compound & case & theory & electronic DOS in a window of about ±0.2 eV centered on the Fermi energy [states/eV per atom] \\
\hline
rutile-type RuO$_2$ & +2% biaxial strain in the (001) plane & PW91 & 0.640 \\